TiN(111), with a full layer of O in the places of the next N, and H on one O in three versus amorphous HfO2 with 6.7 OH per nm², initial uptake of tetrakis(dimethylamido)hafnium after the inhibitor acetylacetone (enol) (100 Pa; a layer with a one-molecule gap in each cell wherever it stays), precursor at 10 Pa by transition-state theory on optB88-vdW//r²SCAN+rVV10 (no better than guessing on published processes) (remark: r2SCAN+rVV10 missed its lab check on sticking probabilities; first steps on ideal surfaces, not a film's selectivity; one patch of a glass that a learned potential made; the limits are for a further step that takes 1 s or no time; this approach missed its lab check on selectivity; uptake on HfO2 is rough; uptake on oxidised TiN is rough) → lower limit of log10 of the uptake rate on oxidized TiN over that on HfO₂ at 150 °C 4.8, lower limit of log10 of the uptake rate on oxidized TiN over that on HfO₂ at 250 °C 5.9, lower limit of log10 of the uptake rate on oxidized TiN over that on HfO₂ at 350 °C 6.6, upper limit of log10 of the uptake rate on oxidised TiN over that on HfO₂ at 150 °C 15.5, upper limit of log10 of the uptake rate on oxidised TiN over that on HfO₂ at 250 °C 14.5, upper limit of log10 of the uptake rate on oxidised TiN over that on HfO₂ at 350 °C 13.8